DFT results

Within r²SCAN+rVV10 shifted to the HSE06 gap, C₆H₄CdN₆O₈Pb₂ (C2/c, no. 15) is found to have a refractive index at 589 nm (along b) of 1.81, a refractive index at 589 nm (perpendicular to the ab plane) of 2.01 and a refractive index at 589 nm (along a) of 2.07.
Ga6 Pr1 (P4/nbm, no. 125) was studied in DFT-r2SCAN, where its colour CIELAB (L*) equals 83, its colour CIELAB (a*) equals 1, its colour CIELAB (b*) equals 0.00 and its colour CIELAB (C*) equals 1.
Al1 P1 S1 Si1 (P3m1, no. 156) was studied in r²SCAN+rVV10, where its bulk over shear modulus equals 1.63, its longitudinal sound speed equals 5.42 km/s, its transverse sound speed equals 3.14 km/s, its mean sound speed equals 3.49 km/s, its Debye temperature equals 374 K and its minimum lattice thermal conductivity equals 0.85 W/(m K).
Cu1 Si2 Y1 Zn1 (I4̄m2, no. 119) was studied in DFT-r2SCAN (remark: metallic, and in good metals electrons carry most of the heat), where its electronic thermal conductivity by Wiedemann Franz at 300 K equals 28 W/(m K), its bulk over shear modulus equals 1.98, its longitudinal sound speed equals 5.73 km/s, its transverse sound speed equals 3.15 km/s, its mean sound speed equals 3.51 km/s, its Debye temperature equals 412 K and its minimum lattice thermal conductivity equals 1.0 W/(m K).
Within DFT-r2SCAN, Au2 Cu2 Pd1 Zn2 (C2/m, no. 12) is found to have an absorption of a small sphere in water (400 to 700 nm) of 27 μm²/μm³ and an absorption of a small sphere in water (700 to 1350 nm) of 2.5 μm²/μm³.
C₈H₁₄Cl₂Cu₂N₄S₂ (P2₁/c, no. 14) was studied in r²SCAN+rVV10, where its quadrupole coupling size (S) equals 29.1 MHz, its highest NQR line (S) equals 15.1 MHz, its field gradient Vzz (Cl) equals 5.72 ×10²¹ V/m², its field gradient's asymmetry (Cl) equals 0.65, its quadrupole coupling size (Cl) equals 11.3 MHz and its highest NQR line (Cl) equals 6.03 MHz.
Within DFT-r2SCAN, Au4 Pt2 Sr1 (I4/mmm, no. 139) is found to have a states at the Fermi level per eV per atom of its element (Sr 4d) of 0.24, a states at the Fermi level per eV per atom of its element (Pt 5d) of 0.62 and a states at the Fermi level per eV per atom of its element (Au 5d) of 0.11.
La1 Mn1 Ni1 Si2 (I4̄m2, no. 119) was studied in DFT-r2SCAN, where its electrons per atom (filled shells, Ni 3d) equals 8.9, its band centre from the Fermi level (filled shells, Ni 3d) equals -1.99 eV, its electrons per atom (filled shells, Si 3p) equals 3.1 and its band centre from the Fermi level (filled shells, Si 3p) equals -3.11 eV.